Calculated properties

- hafnon (hafnium(IV) silicate), La substitutional on Hf (La_Hf), charge 0, spin 1/2, about C1 symmetry, nucleus: O with 1 Si at 1.65 Å and 1 Hf at 2.09 Å, with the most spin: hybrid DFT (HSE06) (remark: the defect's images may have set the spin's place) principal ¹⁷O hyperfine value (smallest in size) 34.4 MHz, principal ¹⁷O hyperfine value (middle in size) 35.4 MHz, principal ¹⁷O hyperfine value (largest in size) -239 MHz, core-polarization part of the isotropic ¹⁷O hyperfine coupling 77.2 MHz
- monoclinic gallia, Ge-Ca pair (Ge_Ga–Ca_Ga), charge 0, on the Ga site with 6 O at 1.94 to 2.07 Å and the Ga site with 4 O at 1.84 to 1.87 Å, atom: Ca with 6 O at 2.20 to 2.31 Å, part of the defect: HSE06 ΔSCF on r²SCAN geometries (remark: such values missed their lab check, which had only other elements) core-level Ca 2p binding-energy shift (relative to Ca on Ga's site at charge -1) 0.48 eV
- Ir(100) + 10.2 F/nm² (adsorbed on the bare surface), removal of one surface atom as IrF6(g), periodic surface cell, 1.18 nm² in area: rev-vdW-DF2//r²SCAN+rVV10 (remark: not checked against measurements; an upper bound) removal energy (at the easiest site found, with any ligands taken from the surface) 5.36 eV
- 4H-SiC in P63mc, Cl on C's site next to interstitial N, 4H polytype, charge -1, spin 1/2, on the hexagonal site of C, about Cs symmetry, nucleus: Si with 3 C at 1.90 Å, 1 Cl at 1.94 Å and 3 Si at 2.51 Å, with the most spin: hybrid DFT (HSE06) net spin on the atom (in its Voronoi cell) 0.278 electrons, net s spin on the atom (in its PAW sphere) 0.042 electrons, net p spin on the atom (in its PAW sphere) 0.076 electrons, net d spin on the atom (in its PAW sphere) 0.032 electrons
- wurtzite aluminium nitride in P6_3mc, Ca substitutional on Al (Ca_Al), charge +1, spin 1, about Cs symmetry, nucleus: Al with 4 N at 1.85 to 1.94 Å, 1.94 Å from the atom with the most spin, mean of 2 alike: DD-PBE0 on HSE06 geometries quadrupole coupling eQVzz/h of ²⁷Al 9.40 MHz, net spin on the atom (in its Voronoi cell) -0.002 electrons
- gaseous As(SH)2, name: bis(sulfanyl)arsenic: G0W0@ωB97X-D3(BJ)//ωB97X-D3(BJ) (remark: not checked against measurements) binding energy of occupied level 13 (counted from the highest, with levels of like energy grouped) 22.6 eV, binding energy of occupied level 14 (counted from the highest, with levels of like energy grouped) 23.8 eV
- monoanion [AsO(C6H4O2)]⁻ in water solution, trigonal pyramidal, singlet, ligand bound by 2 phenolic O; ligand, in any protonation state: catecholate: ωB97M-V/SMD//B3LYP-D4 with no outer waters HOMO energy -7.795 eV, LUMO energy (may be a diffuse state) 1.321 eV, continuum solvation energy -257.1 kJ/mol, dipole moment (about the center of mass) 6.62 D
- nickel monoaluminide in Pm-3m, W randomly substituted for Al, concentration 12% on the aluminum sublattice, 6.1 per 100 sites overall: DFT (PBEsol) typical distance from W to the nearest W 3.56 Å, typical distance from W to the nearest Al 2.85 Å, typical distance from W to the nearest Ni 2.48 Å, typical distance from Al to the nearest Al 2.83 Å, typical distance from Al to the nearest Ni 2.47 Å, typical distance from Ni to the nearest Ni 2.81 Å
- carbon in Fd-3m, As-vacancy complex (V_C–As_C), total spin moment of 1 μB in the 0 charge state and 0 μB in the -1 charge state: hybrid DFT (HSE06) (remark: such energies were too low in their lab check) vertical emission energy if radiative (electron capture at charge 0) 3.87 eV, vertical photoionization energy (electron release from charge -1) 4.04 eV, vertical emission energy if radiative (hole capture at charge -1) 1.26 eV, vertical photoionization energy (hole release from charge 0) 1.43 eV
- extra carbon atom in an interstitial position near the Al2O3/SiC(0001) boundary (4H polytype), C-face (000-1) 4H-SiC/a-Al2O3 interface 2, 4.4 Å into the Al2O3, 1 Al + 2 O bonds when charged +2, 3 Al + 1 O bonds when charged -2: hybrid DFT (HSE06) (remark: one site in one model; this method missed its lab check) isotropic C-13 hyperfine coupling of the atom with the most spin (charge state +1) 122.8 MHz
- hydroxyl-terminated α-Al2O3(0001) (15.3 μ-OH/nm²), band of the symmetric Mo-Cl stretch of Cl bonded to Mo (mixed with the motion of the slab's own bonds; skeletal bend at Mo bonded to three Cl and two O; one mode per cell) at the reacting site after the step O-MoCl4* + H2O → O-MoCl3(OH)* + HCl (earlier: MoCl5 binds at O-H and loses Cl as HCl), computational cell 1.4 nm² in area: rev-vdW-DF2 (remark: not checked against measurements; the product may have lower forms; less sure, as it couples to atoms that were held) infrared intensity (per cell, field normal to the surface) 10 km/mol
- Co(tmeda)Cl2/Al(CH3)3 thermal ALD of Co on Co(0001), doses: 10 Pa for 2 s then 100 Pa for 10 s, with 5 s purges, tmeda: tetramethylethylenediamine: a mean-field microkinetic model on r²SCAN+rVV10//rev-vdW-DF2 (worse than guessing on published processes) (remark: this model missed its lab check; the model has no sink for the precursor's carbon, so any that stays limits growth; saturation is unsure, as dense layers rebuild the surface; no growth of Co, with solid C favoured; that may be false, as this functional puts deposition too far uphill) net Co growth per cycle (100 °C) 0.00 atoms/nm², net Co growth per cycle (200 °C) 0.00 atoms/nm²